Simulation summary

Sc7BN8 (Cmmm) by PET-OMAD-S (machine-learned potential) => volume 10.6 Å³/atom
tetragonal niobium arsenide (I4_1md), at the lattice parameters of NbP by PET-OMAD-S+D3(BJ) (machine-learned potential) => lowest q = 0 optical phonon frequency ν_opt (minus sign if imaginary) 167.8 1/cm
orthorhombic Hf2N5Ti3 (Immm), -0.8% equibiaxial strain in (001) by CHGNet 0.3.0 (machine-learned potential) => volume 10.4 Å³/atom
rhombohedral lithium indium telluride (R3m), +2% equibiaxial strain in (0001) by optB88-vdW (remark: doubtful: it includes the strain energy of another functional's geometry) => strain energy -1.386 meV atom⁻¹
cubic Sb2Si (Pa-3) by PBE+D3 => bulk elastic modulus 57 GPa
monoclinic Al4CN3Ti8 (P2/m) by DFT-PBE (remark: doubtful: the average over energy may be far from the value at the Fermi level itself, and can even change the other way) => DOS within ~0.4 eV of E_F 0.446 states/eV per atom
cubic iron(II,III) oxide (F-43m) by DFT-PBEsol (remark: doubtful) => DOS within ~0.4 eV of E_F 0.774 states/eV per atom
tetragonal Al3GaP2Sb2 (P-4m2), +1% equibiaxial strain in (001) by DFT-PBE => volume 25.3 Å³/atom
orthorhombic Al4PSb3 (Pmm2) by PET-OMat-S (machine-learned potential) => volume 27.6 Å³/atom
layered hexagonal AlN (P63/mmc), -1.5% biaxial strain in the (10-10) plane by GW (G₀W₀@PBE) => computed band-gap energy 4.93 eV [observed: unstrained AlN (phase not stated): band gap 6.2 eV (extrapolated to 0 K, Varshni fit)]
ZrTiGe4O12 (C2) by MACE-MPA-0 (machine-learned potential) => bulk elastic modulus 79 GPa
cubic AgTi3 (Pm-3m), -2% equibiaxial strain in (001) by DFT-r2SCAN => total magnetic moment per atom 0.00 μB per atom